Computed values

Bi2OSI2 (space group P-4m2) by rev-vdW-DF2 -> mean electron mass 0.20 electron masses
C2 Hf1 Si1 (space group #156), ε$_{biax}$ = -1.5% in the (11$\bar{2}$0) plane by PBE+SOC -> mean electron mass 0.53 electron masses
LiNbO$_3$ (lithium niobium oxide) (space group #12), ε$_{biax}$ = -2.25% in the (010) plane, all other strains zero by PBE -> mean electron mass 1.44 electron masses
Ag1 Ga1 Se1 Te1 (space group #9), ε$_{biax}$ = -1.2% in the (001) plane by PBE -> mean electron mass 0.05 electron masses
spinel MgRh2O4 (space group Fd-3m) by PBE -> mean electron mass 0.61 electron masses
Si2GeO6 (space group C222), -1% biaxial strain in the (010) plane by PBE+D3(BJ) -> mean electron mass 0.55 electron masses
AlSb (aluminum antimonide) by RPBE -> mean electron mass 0.36 electron masses [experimental value: electron mass = 0.29 m_e (conductivity, X minima)]
Sr$_2$ZrO$_4$ (strontium zirconium oxide) (space group #55), ε$_{biax}$ = +1% in the (010) plane by PBE -> mean electron mass 0.71 electron masses
ferroelectric orthorhombic HfO$_2$, uniaxially strained by +2% along [100] by PBE (remark: doubtful) -> mean electron mass 1.62 electron masses
γ-GaSe, ε$_{biax}$ = -2% in the (0001) plane by optB88-vdW -> mean electron mass 0.11 electron masses [experimental value: unstrained GaSe (hexagonal, P63/mmc): electron mass = 0.5 m_e (in the basal plane)]
SnSi3O8 (space group C2), at 6 GPa by PBEsol -> mean electron mass 0.55 electron masses
MoW3S8 (space group Imm2), -3% biaxial strain in the (010) plane, other dimensions held by PBE+D3(BJ) (remark: doubtful) -> mean electron mass 0.43 electron masses